Task: estimate the PBEsol+U+V result for CuMnC2O6 in No. 2 (element: Cu).
Answer: mean U by linear response 9.50 eV, mean V to the ligands by linear response 0.97 eV and d share of the valence-band top by PBEsol+U+V 19 %